Crystal, System, Theory, Remark, Ni 2p3/2 core-level shift with respect to the substrate line [eV]
clean NiSi(010) surface (indexed in Pnma with b as the shortest axis), "surface Ni atom (bonded to 4 Si, and to Cl of the adsorbate; 0.2 Å above the adsorbate-free surface's top heavy atom) beside intact adsorbed TiCl4, adsorbate coverage of 0.89 per nm²", RPBE ΔSCF on r2SCAN+rVV10 geometries, "its lab check passed, but had no case like this; the thin slab distorts; the surface is metastable, as it has a lower form; may be in another magnetic state; at best metastable, as a reacted form is lower", -0.73